{"formula": "Hf2CoGe2", "sg": "C2/m", "xc": "r2SCAN meta-GGA", "volume [Å³ per atom]": 16.3}
{"formula": "Mg2Al2Se5", "sg": "P-3m1", "xc": "r²SCAN+rVV10", "total magnetic moment per atom [μ_B/atom]": 0.00}
{"formula": "Ti2Ga3Al", "sg": "I-4m2", "xc": "r2SCAN meta-GGA", "theoretical band gap [eV]": 0.00}
{"formula": "tetragonal HfWRe", "sg": "I4mm", "xc": "r2SCAN meta-GGA", "mass per unit volume [g/cm3]": 17.89, "cohesive energy per atom [eV per atom]": 7.51, "electronic DOS g(EF) [per eV per atom]": 0.358}
{"formula": "orthorhombic Sc₆TcPd₅(010) surface", "sg": "Cmmm", "xc": "r2SCAN meta-GGA", "vacuum work function [eV]": 3.79}
{"formula": "orthorhombic Mn₃Co(221) surface", "sg": "Cmcm", "xc": "r2SCAN meta-GGA", "vacuum work function [eV]": 4.58}
{"formula": "orthorhombic CoSnAs", "sg": "Pmn2₁", "xc": "r²SCAN+rVV10", "volume [Å³ per atom]": 17.4}
{"formula": "orthorhombic Ho₃SnSe₂", "sg": "Immm", "xc": "r²SCAN+rVV10", "volume [Å³ per atom]": 25.1}
{"formula": "MgSiO3", "sg": "Pbca", "xc": "r2SCAN meta-GGA", "mass per unit volume [g/cm3]": 3.21, "formation energy ΔEcp relative to the most competing phases [meV atom⁻¹]": -6, "cohesive energy per atom [eV per atom]": 6.05, "measured": "density 3.194 g/cm³ (enstatite, X-ray density)"}
{"formula": "Ce3Ni2Ge7", "sg": "Cmmm", "xc": "r2SCAN meta-GGA", "mass per unit volume [g/cm3]": 7.56, "formation energy ΔEcp relative to the most competing phases [meV atom⁻¹]": 12, "cohesive energy per atom [eV per atom]": 4.71, "electronic DOS g(EF) [per eV per atom]": 0.39}
{"formula": "rhombohedral Sc₂S", "sg": "R3̄m", "xc": "r2SCAN meta-GGA", "shear modulus G [GPa]": 35, "Young's modulus of elasticity [GPa]": 91}
{"formula": "monoclinic Sr₅Zn₆As₈", "sg": "C2/m", "xc": "HSE06 hybrid DFT", "theoretical Eg (direct) [eV]": 0.57, "theoretical SOC-corrected band gap [eV]": 0.54}
{"formula": "monoclinic La₄Ti₅Si₄O₂₂", "sg": "C2/m", "xc": "r²SCAN+U", "shear modulus G [GPa]": 73, "Young's modulus of elasticity [GPa]": 188}
{"formula": "tetragonal Fe₈Si", "sg": "I4/mmm", "xc": "r2SCAN meta-GGA", "site magnetic moment (max.) [Bohr magnetons]": 2.74, "magnetization [T]": 2.28, "modulus of the electron spin polarization P(EF) [%]": 38, "E(lowest non-FM order) − E(FM) [meV per magnetic atom]": 216}
{"formula": "B2 MnNi", "sg": "Pm-3m", "case": "(110) surface", "xc": "BEEF-vdW, on RPBE's structures", "ΔE_ads of O* (DFT, BEEF-vdW) [eV]": -0.63}
{"formula": "orthorhombic KNd₂CuS₄(001) surface", "sg": "Cmcm", "xc": "r²SCAN+rVV10", "surface formation energy [J/m²]": 0.65}
{"formula": "wurtzite cadmium sulfide(101̄0) surface", "case": "atoms: as cut", "xc": "DD-RSH-CAM, as a correction to r²SCAN+rVV10", "DD-RSH-CAM ionization potential [eV]": 6.07, "EA (DD-RSH-CAM) [eV]": 3.20, "measured": "CdS (P63mc): ionisation energy 7.21 eV, electron affinity 4.5 eV (n-type)"}
{"formula": "orthorhombic Nb₃GaN", "sg": "Cmcm", "xc": "r2SCAN meta-GGA", "mass per unit volume [g/cm3]": 8.29, "formation energy ΔEcp relative to the most competing phases [meV atom⁻¹]": 7, "cohesive energy per atom [eV per atom]": 6.18, "electronic DOS g(EF) [per eV per atom]": 0.45}
{"formula": "orthorhombic V₂FeSi(110) surface", "sg": "Ama2", "xc": "r2SCAN meta-GGA", "surface formation energy [J/m²]": 2.46}
{"formula": "tetragonal Sc₂WO₆", "sg": "P4₂/mnm", "xc": "r2SCAN meta-GGA", "mass per unit volume [g/cm3]": 5.82, "formation energy ΔEcp relative to the most competing phases [meV atom⁻¹]": 9, "cohesive energy per atom [eV per atom]": 6.87}
{"formula": "hexagonal NiNb₄S₈", "sg": "P6₃/mmc", "xc": "r2SCAN meta-GGA", "bulk modulus B0 [GPa]": 80}
{"formula": "triclinic Bi₂₄NbSb₇Te₄₈", "sg": "P1", "xc": "HSE06 hybrid DFT", "theoretical band gap [eV]": 0.76}
{"formula": "tetragonal RhCu₄", "sg": "I4/m", "xc": "r2SCAN meta-GGA", "total magnetic moment per atom [μ_B/atom]": 0.00}
{"formula": "orthorhombic MgCd₂S₃", "sg": "Cmc2₁", "xc": "the study of doping limits (r²SCAN, against HSE06's band edges)", "n-type doping limit below the conduction band minimum [eV]": -0.54, "VBM-referenced Fermi energy at the hole-doping limit [eV]": 0.15}